Simulation summary

Formula; Symmetry; Functional; Interband part of Im ε(ω) at a photon energy of 0.5 eV; Interband part of Im ε(ω) at a photon energy of 0.75 eV; Interband part of Im ε(ω) at a photon energy of 1 eV; Interband part of Im ε(ω) at a photon energy of 1.25 eV; Interband part of Im ε(ω) at a photon energy of 1.5 eV; Interband part of Im ε(ω) at a photon energy of 2 eV
AlAu₂La₈; Imm2, #44; r2SCAN; 84; 56; 46; 40; 34; 23